Simulation summary

[HSE06] wurtzite GaN (P63mc), Fe on Ga's site next to Li on Ga's site, charge +1, spin 3, about Cs symmetry, nucleus: Ga with 4 N at 1.93 to 1.95 Å, 4.54 Å from the atom with the most spin, mean of 2 alike (remark: may be spin-contaminated): nuclear quadrupole coupling constant (NQCC) of gallium-69 = 14.4 MHz, asymmetry parameter η = 0.11, atomic spin population (Voronoi partitioning) = -0.006 electrons, s contribution to the site's PAW-sphere spin magnetisation = -0.006 electrons, p contribution to the site's PAW-sphere spin magnetisation = -0.011 electrons, integrated d spin density inside the atomic PAW sphere = 0.009 electrons
[HSE06] monoclinic Ga2O3, Ca incorporated on the Ga sublattice paired with H in an interstitial position (Ca_{Ga}–H_{i}), charge +1, spin 1/2, on the Ga site with 6 O at a mean 2.00 Å, about C1 symmetry, nucleus: Ga with 6 O at 1.94 to 2.07 Å, 2.07 Å from the atom with the most spin: nuclear quadrupole coupling constant (NQCC) of gallium-69 = 16.4 MHz, asymmetry parameter η = 0.46, atomic spin population (Voronoi partitioning) = -0.005 electrons, s contribution to the site's PAW-sphere spin magnetisation = -0.003 electrons, p contribution to the site's PAW-sphere spin magnetisation = -0.005 electrons